Simulation summary

| crystal | system | functional | remark | result |
|---|---|---|---|---|
| gas-phase reaction MgCp(iBu) → MgCp + iBu | - | a collision-limit estimate on r2SCAN-D4//PBE0-D3(BJ) | not checked against measurements | log10 k∞ (s⁻¹), upper bound, 200 °C -6.2; log10 k∞ (s⁻¹), upper bound, 300 °C -1.7; log10 k∞ (s⁻¹), upper bound, 400 °C 1.4 |
| OH-covered amorphous SiO₂ (4.1 nm⁻²) | etch step (*O)Si(OH)3 + H2O(g) → *OH + Si(OH)4(g) (H2O breaking the last Si-O back bond; once the site has reacted with 1 H2O), at a site where one Si atom starts bonded to O at 1.61, O at 1.62, O at 1.63, O at 1.64 Å, 1.45 nm² cell | HSE06-D3(BJ)//r2SCAN+rVV10 | not checked against measurements; one patch of a glass that a learned potential made; one site of one small amorphous model; the surface is metastable, as it has a lower form | adsorption energy before reaction (negative if bound) -0.74 eV; reaction energy from the separated reactants to the separated products 0.90 eV; reaction energy from the separated reactants to the separated products, at the best site found 0.77 eV; reaction energy from the separated reactants to the adsorbed products, before desorption -0.38 eV; energy to desorb the gaseous product 1.28 eV |
| monoclinic ZrO₂ | F_{O} center, charge 0, spin 1/2, on the O site with 3 Zr at a mean 2.09 Å, about C1 symmetry, nucleus: Zr with 7 O at 2.03 to 2.29 Å, 3.95 Å from the atom with the most spin | DD-PBE0 on HSE06 geometries | hardly checked against measurements for such a metal; the orbital term is left out, and may be large; the isotropic part lacks core polarization | axial hyperfine parameter b of ⁹¹Zr (defined by A∥ = a + 2b) 0.86 MHz |
| gaseous MoF3Cl3 | name: trichlorotrifluoromolybdenum | B2GP-PLYP-D3(BJ)//ωB97X-D3(BJ) | not checked against measurements; spin-contaminated | VIE 11.82 eV |